First-principles data

crystal, method, remark, result, experimental value
junction between SiGe (50% Ge) and Si on Si0.75Ge0.25(001), HSE06 + SOC, -, electron barrier from the first layer into the second -0.338 eV; hole barrier from the first layer into the second 0.397 eV; calculated first layer's gap 0.902 eV; calculated second layer's gap 0.961 eV, "the interface of Si with Si0.5Ge0.5: conduction band offset = 165 meV (Si0.5Ge0.5's edge is the higher, film, strain-symmetrized pseudomorphic superlattice, approximate, temperature-dependent I-V transport), valence band offset = 0.36 eV (Si0.5Ge0.5's edge is the higher, film, strained, on unstrained Si (y = 0), error 60 meV, in situ x-ray photoemission)"
junction between PbSnO3 and CaSnO3 on GdScO3(001), a dielectric-dependent hybrid + SOC, this method failed a lab check: barrier for electrons, electron barrier from the first layer into the second 0.519 eV, -
junction between InGaAs (50% In) and InGaP (93.75% In) on InP(001), HSE06 + SOC, -, electron barrier from the first layer into the second 0.296 eV; hole barrier from the first layer into the second 0.417 eV; calculated first layer's gap 0.652 eV; calculated second layer's gap 1.36 eV, -
junction between InAlAs (50% In) and InAlAs (25% In) on InP(001), HSE06 + SOC, -, electron barrier from the first layer into the second 0.285 eV; hole barrier from the first layer into the second 0.0391 eV; calculated first layer's gap 1.43 eV; calculated second layer's gap 1.75 eV, -
junction between ZnCdSe (31.25% Zn) and ZnMgSe (50% Zn) on InP(001), HSE06 + SOC, -, electron barrier from the first layer into the second 0.801 eV; hole barrier from the first layer into the second 0.406 eV; calculated first layer's gap 1.56 eV; calculated second layer's gap 2.76 eV, -
junction between GeSn (12.5% Sn) and SiGe (75% Ge) on Si0.5Ge0.5(001), HSE06 + SOC, -, electron barrier from the first layer into the second 0.0396 eV; hole barrier from the first layer into the second 0.515 eV; calculated second layer's gap 0.848 eV, -
junction between β-Ga2O3 and β-Al0.25In0.25Ga1.5O3 on β-Ga2O3(001), a dielectric-dependent hybrid + SOC, -, electron barrier from the first layer into the second 0.00262 eV; calculated first layer's gap 5.04 eV; calculated second layer's gap 5.04 eV, -
Zn0.9375Mg0.0625Se/Zn0.3125Cd0.4375Mg0.25S on GaAs(001), HSE06 + SOC, -, electron barrier from the first layer into the second -0.268 eV; hole barrier from the first layer into the second 0.809 eV; calculated first layer's gap 2.37 eV; calculated second layer's gap 2.91 eV, -
junction between AlGaAs (12.5% Al) and AlAs on AlP(001), HSE06 + SOC, -, electron barrier from the first layer into the second -0.457 eV; hole barrier from the first layer into the second 0.541 eV; calculated first layer's gap 1.58 eV; calculated second layer's gap 1.67 eV, -
junction between In0.3125Ga0.6875As0.25Sb0.75 and In0.25Al0.75As0.1875Sb0.8125 on GaSb(001), HSE06 + SOC, -, electron barrier from the first layer into the second 0.823 eV; hole barrier from the first layer into the second 0.280 eV; calculated first layer's gap 0.313 eV; calculated second layer's gap 1.42 eV, -
junction between InGaAs (93.75% In) and AlAs on In0.46Al0.54As(001), HSE06 + SOC, -, electron barrier from the first layer into the second 0.785 eV; hole barrier from the first layer into the second 0.547 eV; calculated first layer's gap 0.348 eV; calculated second layer's gap 1.68 eV, -
junction between GeSn (12.5% Sn) and Si0.0625Ge0.84375Sn0.09375 on Si0.59Ge0.41(001), HSE06 + SOC, -, electron barrier from the first layer into the second 0.0390 eV; hole barrier from the first layer into the second 0.118 eV; calculated first layer's gap 0.230 eV; calculated second layer's gap 0.388 eV, -
β-Al0.5In0.25Ga1.25O3/β-Al0.75Ga1.25O3 on β-Al0.75Ga1.25O3(−201), a dielectric-dependent hybrid + SOC, -, electron barrier from the first layer into the second 0.396 eV; calculated first layer's gap 5.25 eV; calculated second layer's gap 5.95 eV, -
junction between GaAsSb (50% Sb) and InAlAs (18.75% In) on InP(001), HSE06 + SOC, -, electron barrier from the first layer into the second 0.255 eV; hole barrier from the first layer into the second 0.757 eV; calculated first layer's gap 0.741 eV; calculated second layer's gap 1.75 eV, -
junction between InAlAs (50% In) and InGaSb (31.25% In) on In0.875Al0.125As(001), HSE06 + SOC, -, electron barrier from the first layer into the second 0.227 eV; hole barrier from the first layer into the second -0.983 eV; calculated first layer's gap 1.14 eV; calculated second layer's gap 0.383 eV, -
junction between GaPSb (62.5% Sb) and InP on In0.0625Ga0.9375As(110), HSE06 + SOC, -, electron barrier from the first layer into the second -0.124 eV; hole barrier from the first layer into the second 0.795 eV; calculated first layer's gap 0.714 eV; calculated second layer's gap 1.39 eV, -
junction between In0.6875Ga0.3125As0.5625P0.4375 and InAlAs (31.25% In) on InP(001), HSE06 + SOC, -, electron barrier from the first layer into the second 0.696 eV; hole barrier from the first layer into the second 0.128 eV; calculated first layer's gap 0.884 eV; calculated second layer's gap 1.71 eV, -
junction between β-Ga2O3 and β-AlGaO3 on β-Ga2O3(001), a dielectric-dependent hybrid + SOC, -, electron barrier from the first layer into the second 0.863 eV; calculated first layer's gap 5.04 eV; calculated second layer's gap 6.04 eV, -
In0.375Ga0.625As/In0.1875Ga0.8125As0.25P0.75 on In0.125Al0.875As(001), HSE06 + SOC, -, electron barrier from the first layer into the second 0.554 eV; hole barrier from the first layer into the second 0.287 eV; calculated first layer's gap 0.788 eV; calculated second layer's gap 1.63 eV, -
junction between β-(Al0.125Ga0.875)2O3 and β-(Al0.375Ga0.625)2O3 on β-(Al0.125Ga0.875)2O3(−201), a dielectric-dependent hybrid + SOC, -, electron barrier from the first layer into the second 0.407 eV; calculated first layer's gap 5.31 eV; calculated second layer's gap 5.82 eV, -
In0.3125Ga0.6875As0.0625Sb0.9375/Al0.875Ga0.125As0.1875Sb0.8125 on GaSb(001), HSE06 + SOC, -, electron barrier from the first layer into the second 0.546 eV; hole barrier from the first layer into the second 0.554 eV; calculated first layer's gap 0.311 eV; calculated second layer's gap 1.41 eV, -
junction between In0.5625Ga0.4375As0.875P0.125 and InGaP (93.75% In) on InP(001), HSE06 + SOC, -, electron barrier from the first layer into the second 0.272 eV; hole barrier from the first layer into the second 0.386 eV; calculated first layer's gap 0.707 eV; calculated second layer's gap 1.36 eV, -
junction between GaAsSb (56.25% Sb) and InAlAs (31.25% In) on In0.27Ga0.73As(001), HSE06 + SOC, -, electron barrier from the first layer into the second 0.207 eV; hole barrier from the first layer into the second 0.931 eV; calculated first layer's gap 0.761 eV; calculated second layer's gap 1.90 eV, -
junction between ZnO and CdZnO (18.75% Cd) on ZnO(10−10), HSE06 + SOC, -, electron barrier from the first layer into the second -0.426 eV; calculated first layer's gap 2.47 eV; calculated second layer's gap 1.95 eV, -